Within GGA-PBEsol, Pd2Cu7Al2Sn (space group Imm2) is found to have a density of 8.769 g/cm³, a mean distance to the nearest neighbour of 2.563 Å, a lattice constant a of 3.738 Å, a lattice constant b of 11.42 Å, a lattice constant c of 7.368 Å and a mean distance from Sn to its 12 nearest neighbours of 2.696 Å.
Ba2SSe3Si (space group No. 4) was studied in MACE-MPA-0 (machine-learned potential), where its bulk modulus equals 27 GPa.
Within r2SCAN+rVV10, a (100)-oriented BiNY2 surface (space group No. 129) (11.3 Å film) is found to have a density of states within about 0.2 eV of the Fermi level of 0.106 states/eV per atom.
Substitutional tin on the bismuth site in anti-ThCr2Si2-type BiLa2O2 (1 in 5) was studied in r²SCAN, where its density of states within about 0.4 eV of the Fermi level equals 0.195 states/eV per atom.
Within HSEsol, substitutional antimony on the tellurium site (next to 1 Ga and 2 In) in a sheet of Ga4In2S3Te3 (16.7% Sb) (remark: doubtful) is found to have a net spin moment of the cell of 0.000 μB and a largest spin moment on one atom of 0.000 μB.
Substitutional iron on the tantalum site in TaSi2 (tantalum disilicide) (space group No. 151) (1 in 9) was studied in r²SCAN, where its substitution energy equals 2.3 eV.
Substitutional silicon on the gallium site (site 5 of 6) in AsGa6In2P7 (space group No. 160) (1 in 18) was studied in PET-MAD-S 1.6 (machine-learned potential), where its substitution energy equals 0.9 eV.
Within r2SCAN+SOC, a (010)-oriented Hf3In2PdPt2Zn surface (space group No. 38) (6.4 Å film) is found to have a density of states within about 0.2 eV of the Fermi level of 0.950 states/eV per atom.